DFT results

At the PET-OMAD-S (machine-learned potential) level, CaZrCd4Sb4 (space group P2/m) (-1% biaxial strain in the (001) plane) (remark: doubtful: it relaxed to a cell whose proportions differ from the given one's by over 8%) shows an energy relative to the unstrained cell of 0.655 meV/atom and a mean in-plane stress, positive in tension of -0.427 GPa.

According to PBE+D3(BJ), hexagonal NbReS4 (space group P-6m2) has an energy of formation of -0.80 eV per atom.